Calculated properties

| compound | symmetry | method | computed band gap [eV] |
|---|---|---|---|
| ordered Mg0.5Hg0.5Te | P4/mmm | LDA | 0.00 |